Computed values

Q: What does AM05 give for VNi in Pm-3m?
A: The DOS within ~0.2 eV of E_F is 1.835 states/eV per atom, the average Fermi velocity is 2.532 10⁵ m/s, the spin polarization near E_F is 8.21 % and the maximum spin magnetic moment on a single atom is 0.577 μ_B.

Q: What does optB88-vdW give for BaPbCl4 in P4/mmm?
A: The hole effective mass m_h* harmonically averaged over directions is 1.554 m0, the modulus of rigidity (Hill average) is 10.58 GPa, the Hill-averaged Young's modulus is 28.87 GPa, the elastic stiffness coefficient c11 is 50.19 GPa and the elastic stiffness coefficient c12 is 32.89 GPa.